Computed values

1. Sn(NMe2)4 adsorbed on Ru(0001), with a full layer of H in fcc hollows, coverage 0.99 per nm², intact: r²SCAN+rVV10 (remark: at best metastable, as a reacted form is lower in r2SCAN+rVV10) shortest nonbonded distance from adsorbate H to surface Ru 3.02 Å, largest change in Sn-N bond length on adsorption 0.027 Å